When Pd-doped Σ19 (116)[1-10] symmetric tilt grain boundary in bcc Mo (solute swapped for a Mo atom 0.9 Å from the plane of the boundary, one per 0.61 nm² of boundary area) is calculated with r²SCAN (remark: this method missed its lab check), the solute binding energy relative to a substitutional site in bulk Mo, negative if bound is -1.06 eV.
When iron at the coincidence-lattice interface of molybdenum (110) with the titanium-terminated (111) face of TiN (A = 0.98 nm² per solute, coincidence lattice of 14:13 surface meshes, azimuthal rotation 0.8°, TiN strained by 0.2% and -2.7%) is calculated with r²SCAN (remark: not checked against measurements; an idealized interface, with no sites tried inside the TiN), the E_seg at the most favorable segregation site, relative to a substitutional site in bulk Mo (negative if bound) is -0.14 eV.